With DFT (r2SCAN), we obtain for monoclinic Ti2V4Ga3C3 (C2/c) a DOS at the Fermi level of 0.43 per eV per atom.